With rev-vdW-DF2, we obtain for a supported Mn_4 cluster on 1L HfS2 (1T polytype) (unreacted with the surface) (remark: the same calculation in r2SCAN+rVV10 missed its lab check; its magnetic state differs between methods; the flat form isn't level) an E(heaped or upright) − E(flat-lying) of 0.13 eV.
With DFT (PBEsol), we obtain for Fe_3/ML-MoTe2 (ML = monolayer) (unreacted with the surface) (remark: the same calculation in r2SCAN+rVV10 missed its lab check; an atom lies within the surface; rests on an intact structure that is metastable against reacting with the surface; the flat form isn't level) an E(heaped or upright) − E(flat-lying) of -1.52 eV.
Calculations on Bi_6/ML-MoSe2 (ML = monolayer) (unreacted with the surface) with rev-vdW-DF2 (remark: the same calculation in r2SCAN+rVV10 missed its lab check; the flat form isn't level) yield an E(heaped or upright) − E(flat-lying) of -1.84 eV.
Calculations on niobium cluster containing 5 atoms, supported on tantalum(110) (unreacted with the surface) with r2SCAN+rVV10 (remark: this method missed its lab check) yield an E(heaped or upright) − E(flat-lying) of 0.76 eV.
Calculations on Ru_4 on hydroxylated monoclinic HfO2(-111), terminal OH density 2.3 nm⁻², bridging OH density 2.3 nm⁻² (unreacted with the surface) with DFT (PBEsol) (remark: the same calculation in r2SCAN+rVV10 missed its lab check; rests on an intact structure that is metastable against reacting with the surface) yield an E(heaped or upright) − E(flat-lying) of 0.45 eV.
Calculations on tungsten cluster (n = 4) on a bare monoclinic-phase WO3(001) substrate (unreacted with the surface) with HSE06+D3(BJ)//r2SCAN+rVV10 (remark: the same calculation in r2SCAN+rVV10 missed its lab check; may include a change of the surface itself; an atom lies within the surface; rests on an intact structure that is metastable against reacting with the surface; the program warned about an electronic state) yield an E(heaped or upright) − E(flat-lying) of 0.22 eV.
Calculations on antimony cluster containing 5 atoms, supported on silver(111) (unreacted with the surface) with DFT (PBEsol) (remark: the same calculation in r2SCAN+rVV10 missed its lab check) yield an E(heaped or upright) − E(flat-lying) of 0.98 eV.
With HSE06+D3(BJ)//r2SCAN+rVV10, we obtain for a supported Pd cluster (4 atoms) on clean TiO2(110) in the rutile structure (unreacted with the surface) (remark: the same calculation in r2SCAN+rVV10 missed its lab check; depends on the slab's thickness) an E(heaped or upright) − E(flat-lying) of -0.15 eV.
Calculations on a cluster of 4 Fe atoms on the bare AlN(10-10) surface (unreacted with the surface) with rev-vdW-DF2 (remark: the same calculation in r2SCAN+rVV10 missed its lab check; the flat form isn't level) yield an E(heaped or upright) − E(flat-lying) of 0.13 eV.
With r2SCAN+rVV10, we obtain for a cluster of 3 Zn atoms on the bare RuAl(110) surface (unreacted with the surface) (remark: this method missed its lab check; the slab's magnetism may be an artefact) an E(heaped or upright) − E(flat-lying) of 1.54 eV.
Calculations on a supported Ni_5 cluster on 1L PtSe2 (1T polytype) (unreacted with the surface) with rev-vdW-DF2 (remark: the same calculation in r2SCAN+rVV10 missed its lab check; rests on an intact structure that is metastable against reacting with the surface; the heaped form may be barely stable, or a saddle; the flat form isn't level) yield an E(heaped or upright) − E(flat-lying) of 0.11 eV.
Calculations on a 2-atom Ag cluster on β-Si3N4(10-10) with 4.5 NH2 and 4.5 NH per nm² (unreacted with the surface) with rev-vdW-DF2 (remark: the same calculation in r2SCAN+rVV10 missed its lab check; may include a change of the surface itself) yield an E(heaped or upright) − E(flat-lying) of 0.37 eV.